Q: What does r²SCAN+SOC give for the (11-20) facet of SrLaAg2Ge2 in No. 164 (6.8 Å film) (remark: doubtful: it includes the strain energy of another functional's geometry)?
A: The surface energy is 1.1 J/m^2.

Task: estimate the HSE06 hybrid DFT result for the (1 1 0) facet of LaYAgAl in No. 216 (5.2 Å film) (remark: doubtful: it includes the strain energy of another functional's geometry).
Answer: surface energy 1.0 J/m^2

Q: What does PET-OMat-S (machine-learned potential) give for the (100) surface of Ca2CdSbBi in Cmc21 (4.7 Å film)?
A: The surface energy is 0.6 J/m^2.

Task: estimate the DFT (PBEsol) result for the (11-20) facet of CsLiSnCl6 in No. 149 (9.8 Å film).
Answer: surface energy 0.2 J/m^2

Q: What does HISS give for the (0 1 0) facet of AuGaTe3 in No. 2 (19.2 Å film) (remark: doubtful: it includes the strain energy of another functional's geometry)?
A: The surface energy is 0.1 J/m^2.

Q: What does BEEF-vdW give for the (100) surface of MoMn2B4 in Immm (4.5 Å film) (remark: doubtful: it includes the strain energy of another functional's geometry)?
A: The surface energy is 3.2 J/m^2.

Task: estimate the PET-OMAD-S (machine-learned potential) result for the (110) surface of HfRhPdSn in F-43m (6.9 Å film).
Answer: surface energy 1.3 J/m^2

Q: What does DFT (PBEsol) give for the (100) surface of Fr4RbBr5 in Immm (10.2 Å film)?
A: The surface energy is 0.2 J/m^2.

Task: estimate the DFT-LDA result for the (100) surface of Y3CBi in P4/mbm (3.4 Å film) (remark: doubtful: it includes the strain energy of another functional's geometry).
Answer: surface energy 1.3 J/m^2

Task: estimate the DFT (PBEsol) result for the (1 0 0) facet of hafnium oxide (HfO2) in No. 31 (8.5 Å film).
Answer: surface energy 1.9 J/m^2

Q: What does MACE-MPA-0 (machine-learned potential) give for the (1 0 0) facet of Hf2WIrO8 in No. 35 (10.2 Å film)?
A: The surface energy is 1.1 J/m^2.

Task: estimate the r2SCAN meta-GGA result for the (0 1 0) facet of PtSbAs in No. 14 (9.4 Å film).
Answer: surface energy 1.0 J/m^2

Q: What does TM give for the (0 1 0) facet of ordered In0.4Al0.6P0.2As0.8 in No. 8 (6.1 Å film) (remark: doubtful: it includes the strain energy of another functional's geometry)?
A: The surface energy is 0.8 J/m^2.

Q: What does PET-OMat-S (machine-learned potential) give for the (11-20) facet of HfAuAl in No. 194 (4.4 Å film)?
A: The surface energy is 1.4 J/m^2.

Q: What does TM give for the (1 1 0) facet of Ir2ZnGa in No. 123 (12.7 Å film) (remark: doubtful: it includes the strain energy of another functional's geometry)?
A: The surface energy is 2.4 J/m^2.

Task: estimate the EAM (force field) result for the (010) surface of TaW2Mo4 in Cm (4.7 Å film).
Answer: surface energy 2.6 J/m^2

Task: estimate the MACE-MPA-0 (machine-learned potential) result for the (10-10) facet of LaCuIn in No. 189 (6.4 Å film).
Answer: surface energy 0.9 J/m^2

Task: estimate the DFT (PBEsol) result for the (11-20) surface of SnHgS2 in R-3m (5.4 Å film).
Answer: surface energy 0.5 J/m^2

Q: What does DFT-LDA give for the (1 1 0) facet of Cu2HgGeS2Te2 in No. 42 (14.5 Å film) (remark: doubtful: it includes the strain energy of another functional's geometry)?
A: The surface energy is 0.6 J/m^2.

Q: What does r²SCAN+D3(BJ) give for the (110) surface of Sr3Bi2O in Cmcm (11.3 Å film)?
A: The surface energy is 0.7 J/m^2.

Q: What does r2SCAN meta-GGA give for the (11-20) facet of BaNi3 in No. 166 (6.1 Å film)?
A: The surface energy is 1.2 J/m^2.

Task: estimate the SG4 result for the (1 1 0) facet of ordered RbCl0.8I0.2 in No. 139 (10.1 Å film) (remark: doubtful: it includes the strain energy of another functional's geometry).
Answer: surface energy 0.1 J/m^2

Task: estimate the EAM (force field) result for the (1 0 0) facet of TaWMo4 in No. 65 (8.9 Å film).
Answer: surface energy 2.3 J/m^2

Task: estimate the HSE06 hybrid DFT result for the (1 1 0) facet of wolframite-type iron(II) molybdate (3.6 Å film) (remark: doubtful: it includes the strain energy of another functional's geometry).
Answer: surface energy 0.6 J/m^2

Task: estimate the HSE06 hybrid DFT result for the (11-20) facet of ErTlSe2 in No. 166 (4.1 Å film) (remark: doubtful: it includes the strain energy of another functional's geometry).
Answer: surface energy 0.4 J/m^2

Task: estimate the SevenNet-l3i5 (machine-learned potential) result for the (0 1 0) facet of LaBiO2Se in No. 11 (4.1 Å film).
Answer: surface energy 0.5 J/m^2

Task: estimate the DFT (PBEsol) result for the (1 0 0) facet of W5Mo4 in No. 12 (18.9 Å film).
Answer: surface energy 4.1 J/m^2

Task: estimate the r²SCAN+rVV10 result for the (0 1 0) facet of Hf3Pd2NiGaAl2 in No. 38 (6.1 Å film).
Answer: surface energy 2.4 J/m^2

Task: estimate the WC result for the (10-10) facet of ZrNiAuAl in No. 164 (7.4 Å film) (remark: doubtful: it includes the strain energy of another functional's geometry).
Answer: surface energy 2.3 J/m^2

Task: estimate the optB88-vdW result for the (1 1 0) facet of Ba3O2 in No. 109 (5.5 Å film) (remark: doubtful: it includes the strain energy of another functional's geometry).
Answer: surface energy 0.6 J/m^2

Q: What does HSE06 hybrid DFT give for the (1 1 0) facet of Mg4La5Al in No. 123 (10.9 Å film) (remark: doubtful: it includes the strain energy of another functional's geometry)?
A: The surface energy is 0.8 J/m^2.

Task: estimate the DFT (PBEsol) result for the (0 1 0) facet of TiNi5 in No. 65 (10.5 Å film).
Answer: surface energy 2.4 J/m^2